Calculated properties

According to r2SCAN+D3(BJ), HfZr3S8 (R-3m) has a formation energy of -1.87 eV atom⁻¹.
According to rev-vdW-DF2, a sheet of trigonal phosphorus (P-3m1) (3 layers) has an energy of cleavage of 0.35 J/m^2.